1. VRe2Se4 (P1): r2SCAN theoretical E_gap 0.1 eV